Simulation summary

Ni3Ga (I4/mmm) | DFT (r2SCAN) | permittivity at 633 nm (ε1) -13 | permittivity at 633 nm (ε2) 21
ZrFeAs$_{2}$ (P4/nmm) | DFT (r2SCAN) | electrons per atom (filled shells, As 4p) 3.7 | band centre from the Fermi level (filled shells, As 4p) -4.60 eV
YAuIn$_{2}$ (P4/mmm) | DFT (r2SCAN) | reflectance (450 nm) 66 % | reflectance (550 nm) 69 % | reflectance (633 nm) 70 % | reflectance (650 nm) 70 %
Cs$_{2}$MoBrCl$_{6}$ (P-1) | r²SCAN+U+rVV10 | magnetic moment 0.10 μB/atom
CsMg$_{2}$Zn$_{2}$P$_{3}$ (Pmmm) | DFT (r2SCAN) | r2SCAN gap without the coupling 1.44 eV
MnRhPdAl (I-4m2) | DFT (r2SCAN) | nearest neighbours (Mn–Pd) 2.64 Å | nearest neighbours (Mn–Rh) 2.64 Å | nearest neighbours (Rh–Al) 2.64 Å
La$_{2}$Ag$_{3}$ZnGa$_{4}$ (P-4m2) | DFT (r2SCAN) (remark: metallic, and in good metals electrons carry most of the heat) | bulk over shear modulus 2.43 | longitudinal sound speed 4.10 km/s | transverse sound speed 2.11 km/s | mean sound speed 2.37 km/s | Debye temperature 256 K | minimum lattice thermal conductivity 0.61 W/(m K)
LiMoSb$_{2}$O$_{8}$ (Cmmm) | hybrid DFT (HSE06) | sizes of the largest moments within atomic spheres (Mo) 0.49 μB